Calculated properties

ZnNaSb (103) in P4/nmm | DFT-r2SCAN | work function 3.35 eV
Al₃PdNb₂ (11-22) in P6₃/mmc | DFT-r2SCAN | work function 4.34 eV
ErWC2 in Pnma, (001) surface | DFT-r2SCAN | work function 4.57 eV
Zr₂HfC₂ (11-1) in C2/c | DFT-r2SCAN | work function 3.37 eV
Heusler Ni2NbGa in Fm-3m, (111) surface, no spin | DFT-r2SCAN | work function 4.84 eV
Pr12Ni6Ge in Im-3, (111) surface, no spin | DFT-r2SCAN | work function 2.98 eV
Rh₈Sr₃B₆ (013) in Fmmm | DFT-r2SCAN | work function 3.40 eV
Zr5Si3N in P63/mcm, (11-22) surface | DFT-r2SCAN | work function 3.52 eV
Nb₂Si (103) in I4/mcm | DFT-r2SCAN | work function 3.93 eV
CuNiZr₄ (100) in I422, nonmagnetic calculation | DFT-r2SCAN | work function 3.69 eV
Pd₅Te₆ (10-1) in C2/m | DFT-r2SCAN | work function 5.00 eV
W₂Zr (311) in Fd-3m | DFT-r2SCAN | work function 3.93 eV
Au₅Ba (11-20) in P6/mmm | r2SCAN+rVV10 | work function 4.30 eV
Ni₂CaGe₂ (103) in I4/mmm, nonmagnetic calculation | r2SCAN+rVV10 | work function 4.03 eV
Sr2PdAl2 in C2/c, (110) surface | DFT-r2SCAN | work function 2.54 eV
Cu₆CaGe₂ (112) in P4/mmm | DFT-r2SCAN | work function 4.41 eV
RuCu₃O₆ (12-32) in R-3 | DFT-r2SCAN | work function 5.92 eV
Nb₂TiC₂ (10-1) in C2/c | DFT-r2SCAN | work function 3.84 eV
Be₃Pd₂Rh (11-20) in P-3m1 | DFT-r2SCAN | work function 4.80 eV
AuCu3-type Tl₃Yb (211) | DFT-r2SCAN | work function 3.56 eV
La3MgN in Pm-3m, (210) surface | DFT-PBEsol | work function 2.65 eV
NbBaS₃ (110) in Pm-3m | DFT-r2SCAN | work function 4.68 eV
Zn₃Pt (101) in I4/mmm | DFT-r2SCAN | work function 4.21 eV
Ni₂Fe₅ (107) in I4/mmm | DFT-r2SCAN | work function 4.84 eV
EuRu2As2 in I4/mmm, (001) surface | DFT-r2SCAN | work function 2.19 eV
Sn₂InCo₃ (10-13) in P6/mmm | r2SCAN+rVV10 | work function 4.48 eV
Al₃La₄O₁₀ (114) in I4/mmm | DFT-PBEsol | work function 3.18 eV
Th3Mn in Cmcm, (010) surface | DFT-r2SCAN | work function 3.32 eV
Cu₄YSi₂ (210) in P4₂/mnm | DFT-r2SCAN | work function 3.62 eV
Ni₂Ta (103) in I4/mmm, nonmagnetic calculation | DFT-r2SCAN | work function 4.66 eV
Ti₂Si₃ (101) in Fmmm | DFT-r2SCAN | work function 4.60 eV
Co₃Ta (02-21) in R-3m | DFT-r2SCAN | work function 4.71 eV